{"compound": "niobium diselenide", "space_group": "P63/mmc, no. 194", "system": "Sc_Nb (site 2 of 2), 1 in 12", "method": "rVV10", "substitutional energy [eV]": -0.72}
{"compound": "ZrAgCu", "space_group": "P-6m2", "system": "Nb substituting for Zr, 1 in 12", "method": "HSE06", "remark": "doubtful", "substitutional energy [eV]": 0.50}